| compound | space group | functional | remark | heat of formation [eV per atom] |
|---|---|---|---|---|
| Cd4ZnSTe4 | Imm2 | PET-MAD-S 1.6 (machine-learned potential) | - | -0.61 |
| CsTlCu2Ti2Se6 | Pm | DFT (LDA) | doubtful: it includes the strain energy of another functional's geometry | -0.84 |
| La2Ag2O5 | C2/m | SevenNet-0 (machine-learned potential) | - | -1.95 |
| YMnAu4 | P4/mmm | DFT-r2SCAN | - | -0.58 |